First-principles data

HSE06, with r²SCAN's spin-orbit correction run on Sb2TeO8 (P21/c, No. 14), wavelength: 266, thickness: 1200, diameter: 40, bias: 3, gap: HSE06, bands: semilocal finished: computed photodiode band gap = 2.46 eV